DFT results

NiMnS<sub>2</sub> (No. 166) by DFT-r2SCAN => mass density 4.77 g/cm³, decomposition energy ΔE<sub>d</sub> (compound minus competing phases) 40 meV/atom, cohesive energy per atom 4.21 eV per atom
Rb3Sn2I9 (P3m1) by r2SCAN+rVV10 => mass density 4.50 g/cm³, cohesive energy per atom 2.60 eV per atom, total DOS at the Fermi energy 0.024 per eV per atom
CsZn2AlTe4 (C222) by DFT-r2SCAN => mass density 5.05 g/cm³, decomposition energy ΔE<sub>d</sub> (compound minus competing phases) 56 meV/atom, cohesive energy per atom 2.77 eV per atom
Pb(AsF<sub>6</sub>)F (No. 2) by r2SCAN+rVV10 => mass density 6.04 g/cm³, decomposition energy ΔE<sub>d</sub> (compound minus competing phases) -127 meV/atom, cohesive energy per atom 3.86 eV per atom
rock-salt MgSe (Fm-3m) by DFT-PBE => mass density 4.10 g/cm³, decomposition energy ΔE<sub>d</sub> (compound minus competing phases) 20 meV/atom, cohesive energy per atom 3.30 eV per atom; vs experiment: density 4.2 g/cm³ (rock salt); MgSe (phase not stated): cohesive energy 662 kJ/mol (heats of formation)
MnSbO<sub>4</sub> (No. 2) by r2SCAN+rVV10 => mass density 6.14 g/cm³, decomposition energy ΔE<sub>d</sub> (compound minus competing phases) 20 meV/atom, cohesive energy per atom 4.77 eV per atom
Ag3PO4 (P-4b2) by DFT-r2SCAN => mass density 6.33 g/cm³, cohesive energy per atom 4.13 eV per atom; vs experiment: Ag3PO4 (cubic, P-43n): density 6.37 g/cm³ (298 K)
La<sub>4</sub>CuCoO<sub>8</sub> (No. 12) by r2SCAN+U => mass density 6.94 g/cm³, decomposition energy ΔE<sub>d</sub> (compound minus competing phases) 22 meV/atom
Cs<sub>2</sub>ZnSi (No. 63) by DFT-r2SCAN => mass density 3.92 g/cm³, decomposition energy ΔE<sub>d</sub> (compound minus competing phases) 15 meV/atom, cohesive energy per atom 1.96 eV per atom
LiMoB4 (P6/mmm) by DFT-r2SCAN => mass density 4.55 g/cm³, cohesive energy per atom 5.66 eV per atom, total DOS at the Fermi energy 0.24 per eV per atom
MoOs5Si4 (P4/mmm) by DFT-r2SCAN => mass density 14.73 g/cm³, decomposition energy ΔE<sub>d</sub> (compound minus competing phases) 28 meV/atom, cohesive energy per atom 6.78 eV per atom, total DOS at the Fermi energy 0.33 per eV per atom
Cu<sub>2</sub>AsP<sub>3</sub> (No. 2) by DFT-r2SCAN => mass density 4.85 g/cm³, decomposition energy ΔE<sub>d</sub> (compound minus competing phases) 12 meV/atom, cohesive energy per atom 3.59 eV per atom
RbZn<sub>4</sub>InSb<sub>4</sub> (No. 79) by DFT-r2SCAN => mass density 5.94 g/cm³, decomposition energy ΔE<sub>d</sub> (compound minus competing phases) 95 meV/atom, cohesive energy per atom 2.06 eV per atom, total DOS at the Fermi energy 0.55 per eV per atom
PdPO<sub>4</sub> (No. 15) by DFT-r2SCAN => mass density 4.89 g/cm³, decomposition energy ΔE<sub>d</sub> (compound minus competing phases) 14 meV/atom, cohesive energy per atom 4.64 eV per atom
(NS<sub>2</sub>F<sub>2</sub>)(BF<sub>4</sub>) (No. 44) by r2SCAN+D4 => mass density 1.89 g/cm³
LaGeO₂N (No. 19) by DFT-PBE => mass density 5.63 g/cm³, decomposition energy ΔE<sub>d</sub> (compound minus competing phases) 114 meV/atom, cohesive energy per atom 5.80 eV per atom
PtCuAl (Pnma) by DFT-r2SCAN => mass density 11.69 g/cm³, cohesive energy per atom 5.09 eV per atom, total DOS at the Fermi energy 0.27 per eV per atom
Fe<sub>2</sub>VAl (No. 139) by DFT-r2SCAN => mass density 6.95 g/cm³, decomposition energy ΔE<sub>d</sub> (compound minus competing phases) 28 meV/atom, cohesive energy per atom 4.63 eV per atom
NiGeSe (No. 198) by DFT-PBE => mass density 6.98 g/cm³, decomposition energy ΔE<sub>d</sub> (compound minus competing phases) 10 meV/atom, cohesive energy per atom 3.99 eV per atom, total DOS at the Fermi energy 0.19 per eV per atom
LaRhSi<sub>2</sub> (No. 63) by DFT-r2SCAN => mass density 6.40 g/cm³, decomposition energy ΔE<sub>d</sub> (compound minus competing phases) 5 meV/atom, cohesive energy per atom 5.67 eV per atom, total DOS at the Fermi energy 0.48 per eV per atom
LaTiNbO<sub>6</sub> (No. 5) by DFT-r2SCAN => mass density 5.27 g/cm³, decomposition energy ΔE<sub>d</sub> (compound minus competing phases) 14 meV/atom, cohesive energy per atom 6.95 eV per atom
LaGdAu (No. 38) by DFT-r2SCAN => mass density 9.31 g/cm³, decomposition energy ΔE<sub>d</sub> (compound minus competing phases) 30 meV/atom, cohesive energy per atom 4.38 eV per atom, total DOS at the Fermi energy 0.94 per eV per atom
ThNiB<sub>4</sub> (No. 123) by DFT-r2SCAN => mass density 8.72 g/cm³, decomposition energy ΔE<sub>d</sub> (compound minus competing phases) -32 meV/atom, cohesive energy per atom 6.53 eV per atom, total DOS at the Fermi energy 0.24 per eV per atom
MnNiBe<sub>2</sub> (No. 123) by r2SCAN+rVV10 => mass density 5.69 g/cm³, cohesive energy per atom 4.31 eV per atom, total DOS at the Fermi energy 0.348 per eV per atom